compound	space group	case	functional	average DOS within approximately ±0.4 eV of the Fermi level [states/eV per atom]
CuO	P42/mmc	neutral O vacancy, 32-atom cell	PW91	0.573
Cs2HgGeCl6	Amm2	neutral Cs vacancy, 30-atom cell	DFT-PBEsol	0.109